First-principles data

W4H3 in I-43d | r²SCAN | total magnetic moment per atom: 0.00 μB per atom
Co3WN5 in P31m | r²SCAN | ρ: 8.11 g cm⁻³ | energy relative to the most stable decomposition products: 269 meV atom⁻¹ | cohesive energy: 5.01 eV atom⁻¹ | total density of states (TDOS) at EF: 0.42 per eV per atom
CrRu3Si4 in R3, double counting: fixed, bands: pbesol, kelvin: 600 | PBEsol+DMFT at 600 K with a fixed double counting, paramagnetic | paramagnetic DMFT band gap: 0.0 eV | mass enhancement m*/m from DFT+DMFT: 2.19 | Sommerfeld coefficient γ per formula unit from DMFT: 36.3 mJ/(mol K²) | long-lived local magnetic moment (DMFT): 1.40 μB | DMFT local moment μ_loc (instantaneous): 2.32 μB
PtCu2Al2 in I-42d | r2SCAN+rVV10 | mean atomic volume: 16.6 Å³ per atom
NiHf2GeTe5 in R3m | r2SCAN+rVV10 | mean atomic volume: 25.7 Å³ per atom
YCo4Ir in P-6m2 | r2SCAN with spin-orbit coupling, self-consistent | MCA constant K from self-consistent r2SCAN calculations: 23.84 MJ/m³ | MCA energy per magnetic atom calculated self-consistently with r²SCAN: 3.271 meV
TiCrGe in Pnma | r²SCAN | min. optical phonon freq. (Γ point): 105 cm⁻¹ | maximum phonon frequency ω_max at the Gamma point (no NAC): 326 cm⁻¹
Ba10Ni5O17 in C2/m | r²SCAN | bulk modulus: 88 GPa
CaNiAu5As3 in Pm | r²SCAN | enthalpy of formation: -0.26 eV atom⁻¹
ScW2N5 in C2/c | r²SCAN | mean atomic volume: 11.9 Å³ per atom
Li4Si3(BF4)4F12 in R3 | r²SCAN | ρ: 1.98 g cm⁻³ | energy relative to the most stable decomposition products: 17 meV atom⁻¹ | cohesive energy: 5.02 eV atom⁻¹
NiMnN2 in R-3m | r²SCAN | mean atomic volume: 9.9 Å³ per atom
SrMn2As2 in I4/mmm | HSE06 | computed min. direct gap: 1.38 eV
Mn5S8 in P-4 | r2SCAN+rVV10 | computed Eg: 0.00 eV
CoRh2 in Pnma | r²SCAN | shear modulus G: 116 GPa | E-modulus: 302 GPa
NaLiCuOF2 in P1 | r²SCAN | maximum local magnetic moment: 0.65 μB | magnetization: 0.00 T | min(E_non-FM) − EFM: -36 meV per magnetic atom
ScBN2 in I-42d | derived from r2SCAN and from AFQMC on cohesion (with the RPA's size correction) | cohesive energy density from auxiliary-field quantum Monte Carlo: 0.713 eV/Å³
MgHfVN3 in P21/m | r²SCAN | mean atomic volume: 10.3 Å³ per atom
ferrous thiocyanate in C2/m, compare: mixture | PBEsol against the same mixture relaxed again | PBEsol energy relative to the mixture of competing phases: 439 meV atom⁻¹
FePd2Se2 in Ibam, double counting: fixed, bands: pbesol, kelvin: 600 | PBEsol+DMFT at 600 K with a fixed double counting, paramagnetic | paramagnetic DMFT band gap: 0.0 eV | mass enhancement m*/m from DFT+DMFT: 2.72 | Sommerfeld coefficient γ per formula unit from DMFT: 21.2 mJ/(mol K²) | largest screened local moment along one axis from paramagnetic DMFT: 1.39 μB | largest DMFT instantaneous local moment m_inst along the spin quantisation axis: 2.24 μB
InRuO4 in R-3m | r²SCAN | mean atomic volume: 10.4 Å³ per atom
Cr2Ge in Pmmn | r²SCAN | energy relative to the most stable decomposition products: 3 meV atom⁻¹ | total density of states (TDOS) at EF: 0.72 per eV per atom
RuNbO5 in P-1 | HSE06+D3 | enthalpy of formation: -1.70 eV atom⁻¹
Rb2W2O3(O2)4·3H2O in P-1 | derived from DFT (r2SCAN) | band gap of the r2SCAN starting point for G0W0: 3.54 eV